{"compound": "triclinic Bi2Sn5O13", "space_group": "P-1", "method": "r2SCAN+rVV10", "density [g/cc]": 7.28, "formation energy with respect to competing phases [meV atom⁻¹]": 94, "atomization energy per atom [eV per atom]": 4.66}
{"compound": "tetragonal CuBeP", "space_group": "P4/nmm", "method": "r²SCAN", "density [g/cc]": 4.60, "formation energy with respect to competing phases [meV atom⁻¹]": 15, "atomization energy per atom [eV per atom]": 3.92}
{"compound": "NaHg2AlTe4", "space_group": "I-42m", "method": "r2SCAN+rVV10", "density [g/cc]": 5.85, "formation energy with respect to competing phases [meV atom⁻¹]": 28}
{"compound": "orthorhombic Cs2ZnHfS4", "space_group": "Fddd", "method": "r²SCAN", "density [g/cc]": 4.02, "formation energy with respect to competing phases [meV atom⁻¹]": 39, "atomization energy per atom [eV per atom]": 4.16}
{"compound": "MnTiV4O14", "space_group": "P-3", "method": "r2SCAN+U", "density [g/cc]": 2.78, "formation energy with respect to competing phases [meV atom⁻¹]": 8}
{"compound": "monoclinic MnOs2", "space_group": "P2/m", "method": "r²SCAN", "density [g/cc]": 17.62, "formation energy with respect to competing phases [meV atom⁻¹]": 44, "atomization energy per atom [eV per atom]": 6.52, "N(EF) [per eV per atom]": 0.62}
{"compound": "orthorhombic Hf2ZrC3", "space_group": "Immm", "method": "r²SCAN", "density [g/cc]": 10.56, "formation energy with respect to competing phases [meV atom⁻¹]": 4, "atomization energy per atom [eV per atom]": 7.93, "N(EF) [per eV per atom]": 0.12}
{"compound": "tetragonal Pt4Si", "space_group": "I41/amd", "method": "r²SCAN", "density [g/cc]": 17.39, "formation energy with respect to competing phases [meV atom⁻¹]": 13, "atomization energy per atom [eV per atom]": 5.93, "N(EF) [per eV per atom]": 0.40}